DFT results

crystal & symmetry & system & theory & remark & result \\
\hline
BiOS & P1̄, No. 2 & - & r²SCAN+rVV10 & - & calculated least direct gap 0.67 eV \\
Li6SbN & Cmme & - & HSE06 & - & calculated least direct gap 0.46 eV; calculated band gap with spin-orbit coupling 0.42 eV \\
OsScO₄ & I4₁md, No. 109 & - & HSE06 & - & calculated least direct gap 1.65 eV \\
Cd₄Sb₂O₉ & P3̄c1, No. 165 & - & HSE06 & - & calculated least direct gap 2.45 eV \\
Bi₂Al₄O₁₀ & Pbam, No. 55 & - & r²SCAN+rVV10 & - & calculated least direct gap 2.80 eV \\
Bi₈Sm₁₃Na₁₉O₄₀ & P1, No. 1 & - & HSE06 & 4f levels left out & calculated least direct gap 1.51 eV; calculated band gap with spin-orbit coupling 1.33 eV \\
Ni3SnO5 & Pc & - & r²SCAN+U+rVV10 & - & calculated least direct gap 1.75 eV \\
MnCuO₂ & C2/m, No. 12 & - & r²SCAN+U+rVV10 & - & calculated least direct gap 1.38 eV \\
Ta₇BiO₁₉ & P6̄c2, No. 188 & - & r²SCANh & - & calculated least direct gap 4.38 eV; density 8.84 g/cm³; energy above competing phases -11 meV/atom \\
Nb₂Sr₃O₈ & C2/m, No. 12 & no spin & r²SCANh & - & calculated least direct gap 5.85 eV; density 4.70 g/cm³ \\
IrAlMgNaO₆ & C2, No. 5 & - & HSE06 & - & calculated least direct gap 2.01 eV \\
Au₂O₂F₆ & P3̄1m, No. 162 & - & r²SCAN+rVV10 & - & calculated least direct gap 0.41 eV \\
PaRb₂Cl₆ & Fm3̄m, No. 225 & - & HSEsol & - & calculated least direct gap 3.27 eV; calculated band gap with spin-orbit coupling 3.08 eV; density 3.56 g/cm³; energy above competing phases 17 meV/atom \\
Cs₃AsF₇ & P4/mbm, No. 127 & - & HSE06 & - & calculated least direct gap 1.91 eV \\
IrSrO₄ & Pbcm, No. 57 & - & HSE06 & - & calculated least direct gap 1.20 eV \\
Y₆O₁₀ & C2/m, No. 12 & - & r²SCAN & - & calculated least direct gap 4.65 eV \\